## acid hydrolysis of the Si–Si bond in the silicon cluster model Si(SiH3)(OH)2-SiH3 by H3O⁺ in aqueous solution, 3 additional explicit water molecules, 1 M etchant, direct pathway without adduct formation
LC-ωPBE-D3(BJ)/SMD//B3LYP-D4 results
remark: this method missed its lab check; probably too high, as the hydronium must stay beside the bond
ΔG‡ at 25 °C (maximum rise in G from the reactants or any prior minimum): 152.3 kJ/mol
log10 of the reaction rate per bond in 1/s from the Eyring equation at 25 °C with 1 M etchant: -13.9

## O/β-Si3N4(0001) (6.0 NH2 nm⁻², 6.0 NH nm⁻²), coverage 0.67 per nm², reacted: NOH2 (with NH2 from the surface, on Si)
ωB97M-V//r²SCAN+rVV10 results
remark: not checked against measurements; other products may be lower
reactive adsorption energy from the gas (negative if exothermic): -3.08 eV

## the gas-phase dissociative ionization e⁻ + WCl3(OH) → WCl2(OH)⁺ + Cl + 2 e⁻
ωB97M-V//ωB97X-D3(BJ) results
remark: not checked against measurements; a ground state's spin is unsure
E_th (thermochemical, 0 K): 11.47 eV

## amorphous In-Ga-Zn oxide (In:Ga:Zn = 5:1:6), O atom (neighbours Zn at 1.94 Å (which has 5 O), In at 2.04 Å (6 O), In at 2.18 Å (4 O); 3.98 Å from the defect) at an O vacancy (charge 0; the missing O was bonded to 2 In, 1 Ga and 1 Zn; nearest metals Ga at 1.6 Å, In at 1.8 Å, Zn at 2.3 Å, In at 2.7 Å and In at 3.5 Å), 1 eV broadening, energy scale calibrated to ZnO's measured peak
r²SCAN with a full core hole results
remark: such values missed their lab check; a learned potential made the glass
O K-edge absorption threshold (taken at a cross-section of 0.25 Mb): 531.04 eV
centroid energy of the O K-edge absorption spectrum between 528 and 548 eV: 538.40 eV
1st peak energy in O K-XANES (of 4 peaks): 532.7 eV
O K-edge photoabsorption peak location (no. 2 of 4): 534.2 eV
hν at O K-edge XAS peak 3 of 4: 541.0 eV
oxygen K-edge absorption peak energy (4th of 4 peaks): 544.0 eV